{"formula": "Cd4SnSe5", "sg": "I4/mmm", "case": "fixed Cd4SnS5 cell", "xc": "r2SCAN meta-GGA", "remark": "without LO-TO splitting", "top zone-centre optical mode [cm-1]": 210}
{"formula": "ordered CsZnAs0.5P0.5", "sg": "C2/m", "xc": "r2SCAN-L", "remark": "doubtful", "m_e* [m₀]": 0.39}